First-principles data

crystal, case, method, remark, ¹⁷O quadrupolar coupling constant C_Q [MHz], EFG asymmetry parameter η
InGaZnO₄ in the amorphous phase, "O atom (bonded to 2 In and 2 Ga; 3.01 Å from the defect) at interstitial H (charge -1; as H on metal; nearest metals In at 1.7 Å, Ga at 2.4 Å, In at 2.6 Å, In at 3.1 Å and In at 3.2 Å)", r2SCAN, such values missed their lab check; a learned potential made the glass; usually not the lowest form at this charge, 2.01, 0.20